{"compound": "TaW2MoS8", "space_group": "Pmm2, no. 25", "system": "niobium atom occupying a tungsten lattice site (Nb_W) (site 1 of 2), 12.5% Nb", "method": "PBE+D3(BJ)", "density of states within about 0.4 eV of the Fermi level [states/eV per atom]": 0.279}
{"compound": "CdTeMoO6", "space_group": "P-421m, no. 113", "system": "two-dimensional crystal, 2 layers", "method": "rev-vdW-DF2", "cleavage energy [J/m²]": 0.5}
{"compound": "Ta2NbN3", "space_group": "P-6", "method": "DFT-r2SCAN", "density of states within about 0.4 eV of the Fermi level [states/eV per atom]": 0.110}
{"compound": "rutile germanium oxide (100) surface", "space_group": "P42/mnm, no. 136", "system": "13.3 Å film", "method": "PBE+D3(BJ)", "ionization energy [eV]": 8.3}
{"compound": "SrSO3 (strontium sulphite)", "space_group": "P21/m, no. 11", "method": "DFT-PBEsol", "shortest distance between two atoms [Å]": 1.542}
{"compound": "CaCo2P2 (100) surface", "space_group": "I4/mmm, no. 139", "system": "5.7 Å film", "method": "DFT-PBEsol", "magnetic moment [μB per atom]": 0.0}
{"compound": "ZrPbSi3Ge5", "space_group": "Imm2, no. 44", "method": "MACE-MPA-0 (machine-learned potential)", "formation energy [eV per atom]": 0.2}
{"compound": "BiSbTe3", "space_group": "P2/m, no. 10", "system": "two-dimensional crystal, 2 layers", "method": "r2SCAN+D4", "ionization energy [eV]": 4.9}
{"compound": "cubic calcium titanium oxide", "space_group": "Pm-3m, no. 221", "method": "B3LYP", "calculated band gap [eV]": 3.7, "expt.": "CaTiO3 (orthorhombic, Pnma): band gap = 3.6 eV"}
{"compound": "B2NP", "space_group": "P3m1", "system": "neutral P-on-B antisite (3-fold site), 36-atom cell, from the pure elements", "method": "DFT (LDA)", "remark": "doubtful: it includes the strain energy of another functional's geometry", "formation energy [eV]": 2.1}
{"compound": "α-lithia (111) surface", "system": "10.5 Å film", "method": "HSE06@PBE", "calculated smallest direct gap [eV]": 4.271}
{"compound": "Al2AsP", "space_group": "P-4m2, no. 115", "method": "DFT-PBEsol", "density [g/cm³]": 3.069, "mean distance to the nearest neighbour [Å]": 2.399, "mean distance from P to its 4 nearest neighbours [Å]": 2.384, "mean distance from As to its 4 nearest neighbours [Å]": 2.441}
{"compound": "W2MoGeSi5", "space_group": "I4mm, no. 107", "system": "neutral antisite molybdenum on the silicon sublattice (Mo_Si) (site 3 of 5), 36-atom cell, from the pure elements", "method": "DFT-PBEsol", "formation energy [eV]": 3.5}
{"compound": "InNbSe2Te2", "space_group": "P2/m, no. 10", "system": "iodine atom occupying a tellurium lattice site (I_Te), 12.5% I", "method": "DFT (LDA)", "density of states within about 0.4 eV of the Fermi level [states/eV per atom]": 0.425}
{"compound": "Ga2TeSe", "space_group": "P63mc, no. 186", "system": "arsenic atom occupying a selenium lattice site (As_Se), 1 in 8", "method": "DFT-r2SCAN", "remark": "doubtful: the moment doesn't fit the electron count, so bands are partly filled on this k-mesh", "net spin moment of the cell [μB]": 0.556, "largest spin moment on one atom [μB]": 0.064}
{"compound": "BaSr2Ti3O9", "space_group": "P-3m1, no. 164", "method": "PBE+U", "calculated widest gap near the Fermi level [eV]": 2.289, "calculated gap between filled and empty levels [eV]": 2.289}